We ran r2SCAN+rVV10 on La3Nd2Sn4 (space group P21/c) and found that its formation energy is -0.9 eV/atom.
We ran r2SCAN+U on SrBiVO₅ (space group P-1, triclinic) and found that its formation energy is -2.5 eV/atom.